Simulation summary

Q: What does r²SCAN give for a suspended (100)-oriented film, 0.72 nm in thickness, of cubic NiAl (Pm-3m) (5 atomic layers, symmetric Al termination) (remark: a slightly lower magnetic state may exist)?
A: The N(EF) is 0.593 states/(eV atom).

Q: What does r2SCAN ΔSCF give for the Cl–C complex (Cl(O)–C(O)) in α-Al2O3 (R-3c) (charge +1, atom: Al with 3 O at 1.74 to 1.80 Å, 1 C at 2.03 Å and 1 Cl at 2.16 Å, 2.0 Å from the defect) (remark: such values missed their lab check, which had only other elements)?
A: The Al 2p binding energy shift with respect to the pristine bulk is 0.00 eV, the initial-state contribution to the Al 2p core-level shift relative to the perfect crystal is 0.22 eV and the final-state relaxation contribution to the Al 2p BE shift from the perfect-lattice value is -0.22 eV.

Task: estimate the r2SCAN+rVV10 result for Au3 cluster on Ru(0001) (lowest total energy among the structures sampled, no cluster-surface reaction) (remark: this method missed its lab check; the program warned about an electronic state).
Answer: cluster binding energy per atom vs. separated adatoms on the surface (positive = bound) 0.11 eV, dissociation energy for loss of one atom as an isolated adatom 0.23 eV, per-atom energy with the bulk metal as zero -0.05 eV and Eb/n relative to isolated gas-phase atoms (positive = bound) 3.87 eV

Task: estimate the r2SCAN+rVV10 result for a single copper adatom on W(110) whose surface layer is a quarter Au (remark: the added element's arrangement is assumed).
Answer: d_min(adatom–W) at the lowest-energy adsorption site 2.54 Å, adsorption height at the most stable site, measured from the clean surface's topmost atom 1.45 Å, q_Bader at the most stable adsorption site -0.15 e and magnitude of the adatom's Hirshfeld magnetic moment (spin only) at the lowest-energy site 0.00 μ_B

Task: estimate the RPBE//rev-vdW-DF2 result for the reaction Ir(acac)3* → Ir(acac)2* + acac* on Ir(111) precovered with 1.2 acac per nm² (1.61 nm² cell, acac: acetylacetonate) (remark: the barrier may be far too high, as the path may not begin at the reactant's lowest pose; the clean surface was searched harder than the layer; DFT didn't follow the whole path; the clean surface's value is doubtful).
Answer: coverage-induced shift of the transition-state energy from its clean-surface value, both relative to the gas phase 1.39 eV

Task: estimate the transition-state theory on ωB97M-V//r2SCAN+rVV10 result for the reaction Ru(dmbd)(CO)3 → Ru(dmbd)(CO)2* + CO (Ru(dmbd)(CO)3 = tricarbonyl(2,3-dimethylbutadiene)ruthenium) at a full inhibitor layer of trimethoxy(propyl)silane (bound by Si(nPr)(OMe)3 + H* → SiC5H13O2* + CH4O; 2.8 per nm²), less one molecule per cell, on amorphous SiO2 with 4.1 OH/nm² (1.45 nm² supercell, gas pressure 10 Pa) (remark: not checked against measurements; from a constrained structure, not a true saddle; one patch of a glass that a learned potential made; the products lie above the transition state; the slab has a lower form; with estimated vibrations).
Answer: log10[k(250 °C)/s⁻¹] for the adsorbed precursor state reacting -8.0

Q: What does one-shot HSE06 on r2SCAN+rVV10 orbitals and geometries give for a slab model of the antipolar orthorhombic Pbca ZrO2 (011) surface (free-standing, 3 cation layers) (indexing cell: 10.1 × 5.3 × 5.1 Å, adsorbates: none) (remark: not checked against measurements)?
A: The E(parent bulk) − E(monoclinic P21/c bulk) is 54.5 meV per cation.

Q: What does DD-PBE0 on HSE06 geometries give for an O antisite on the N site (O(N)) in sinoite (Si2N2O) (charge 0, spin 1/2, about C1 symmetry, nucleus: O with 2 Si at 1.62 Å, 3.78 Å from the atom with the most spin) (remark: this charge is never the stable one)?
A: The ¹⁷O hyperfine coupling (Axx + Ayy + Azz)/3 is -2.44 MHz, the ¹⁷O dipolar hyperfine coupling T (A∥ = a_iso + 2T) is -0.19 MHz, the ¹⁷O quadrupole coupling constant is -5.29 MHz and the integrated spin magnetization in the atom's Voronoi volume is 0.001 electrons.